hybrid DFT (HSE06) predicts that monoclinic GaBAsSb (Cc) has a calculated smallest direct gap of 0.908 eV and a hole mass (harmonic mean over directions) of 0.157 m_e.
PET-OMAD-S (machine-learned potential) predicts that ScAl2N3 (I-4m2) has a lowest optical phonon at the zone centre (negative if imaginary) of 210.1 cm⁻¹, a mean lattice thermal conductivity at 300 K of 100.8 W/(m K), a lattice thermal conductivity across the c axis at 300 K of 123.6 W/(m K) and a mean lattice thermal conductivity at 300 K with a single isotope of each element of 100.9 W/(m K).